DFT results

| crystal | case | method | remark | ¹⁷O C_Q [MHz] | quadrupole asymmetry parameter η |
|---|---|---|---|---|---|
| amorphous InGaZnO4 | O atom (bonded to 1 In, 1 Ga and 1 Zn; to 1 In, 1 Ga and 2 Zn without the defect; 1.86 Å from the defect) at interstitial H (charge -1; as a hydroxyl; nearest metals Ga at 2.2 Å, Zn at 2.4 Å, Ga at 2.4 Å, In at 2.9 Å and Ga at 3.0 Å) | DFT (r2SCAN) | such values missed their lab check; a learned potential made the glass; metals trap two of the electrons, and in HSE06 such forms are almost never as stable as charge +1; includes a lasting rearrangement of the glass | 4.44 | 0.71 |